Computed values

DFT (PBE) predicts that a sheet of Sn3MgO4 (remark: doubtful) has an IP of 5.34 eV.
HSEsol gives a sheet of Sb2S3 an IP of 5.78 eV.
DFT (PBEsol) gives a 2D sheet of In₃GaSe₃S (-2.4% biaxial strain in its plane) (remark: doubtful) an IP of 6.02 eV.
DFT (PBEsol) predicts that a sheet of Pt2SSe3 (on the lattice of Ge2SSe3) (remark: doubtful) has an IP of 5.34 eV.
HSE06@PBE predicts that a sheet of BiSb3Te6 has an IP of 5.19 eV.
HSE06@PBE gives a sheet of Sb4S3Se3 (remark: doubtful) an IP of 5.99 eV.
r2SCAN meta-GGA gives a sheet of WMo3O12 (+1% biaxial strain in its plane) (remark: doubtful) an IP of 9.04 eV.
DFT (PBE) predicts that a sheet of HfSTe (+1% biaxial strain in its plane) has an IP of 4.63 eV.
r2SCAN meta-GGA gives a 2D sheet of GeS₂ (-1.5% uniaxial strain in its plane, at right angles to a shortest lattice vector) an IP of 5.80 eV.
HSE06@PBE predicts that a 2D sheet of Sb₂Se₃ has an IP of 5.77 eV.
vdW-DF-cx gives a 2D sheet of SnO (+1% biaxial strain in its plane) an IP of 5.53 eV.
WC gives a 2D sheet of CrSBr (+2.4% uniaxial strain in its plane, at right angles to a shortest lattice vector) an IP of 6.01 eV.
DFT (PBE) gives a 2D sheet of BiSbS₃ (on the lattice of BiSbSe3) (remark: doubtful) an IP of 6.34 eV.
HSE06 hybrid DFT predicts that a 2D sheet of WMoO₆ (+2% biaxial strain in its plane) (remark: doubtful) has an IP of 9.45 eV.
DFT-LDA gives a sheet of BiAsSeTe2 an IP of 5.21 eV.
PBE+SOC predicts that a 2D sheet of SnSSe (+3% biaxial strain in its plane) (remark: doubtful) has an IP of 6.24 eV.